DFT results

ordered K0.5Li0.5O [C2/m] by DFT (r2SCAN) → bulk elastic modulus 47 GPa
Rh32Be15Si17 [Im-3m] by DFT (r2SCAN) → bulk elastic modulus 254 GPa
Zn3Fe2SiS8 [P21] by DFT (r2SCAN) → bulk elastic modulus 40 GPa
Sr3Al2O6 [I4/mmm] by DFT (r2SCAN) → bulk elastic modulus 134 GPa
GeSb6I2 [P-3m1] by r²SCAN+rVV10 → bulk elastic modulus 26 GPa
CuAl2O4 [I-4] by r²SCAN+U → bulk elastic modulus 117 GPa
ZnGa2S4 [R3m] by DFT (r2SCAN) → bulk elastic modulus 45 GPa
Mn3FeSi4 [R3] by DFT (r2SCAN) → bulk elastic modulus 190 GPa